Computed values

With hybrid DFT (HSE06), we obtain for VTe2I2 (C2/m) a calculated VBM–CBM gap of 1.32 eV.